Calculated properties

1. Hf4Ta2Al3C3 in C2/c, neutral Al vacancy (8-fold site), 24-atom cell: r2SCAN meta-GGA density of states within about 0.4 eV of the Fermi level 0.436 states/eV per atom
2. WMoS2Se2 in Pmm2, F substituting for S (next to 1 Mo and 2 W), 1 in 8: MS-PBEl net spin moment of the cell 1.001 μB, largest spin moment on one atom 0.740 μB
3. monoclinic Y2Zr2O7 in C2/m: PET-OMAD-S+D3(BJ) (machine-learned potential) volume 16 Å³ per atom
4. Cs8Rb2KNaAs4 in Imm2: DFT (PBEsol) density 3.898 g/cm³, mean distance to the nearest neighbour 3.550 Å, lattice constant a 5.872 Å, lattice constant b 22.73 Å, lattice constant c 10.19 Å, mean distance from K to its 3 nearest neighbours 3.470 Å
5. monoclinic Li3AlGa2O6 (010) surface in Cm, 4.6 Å film: r2SCAN meta-GGA ionization potential 6.4 eV
6. rhombohedral Hf2PSe in R3m: HSE12 density of states within about 0.4 eV of the Fermi level 0.450 states/eV per atom
7. monoclinic CaPtGe (001) surface in P21/c, 13.9 Å film: HISS density of states within about 0.2 eV of the Fermi level 0.385 states/eV per atom
8. TaV2 Laves phase in Fd-3m, Zn_V, 1 in 16: DFT (PBEsol) density of states within about 0.4 eV of the Fermi level 0.945 states/eV per atom